First-principles data

NaCdIrH6 in F-43m by MACE-MPA-0 (machine-learned potential) => energy of formation -0.26 eV/atom
Y4Ti4Ga3Ge in I4mm by DFT (r2SCAN) (remark: doubtful) => energy of formation -0.60 eV/atom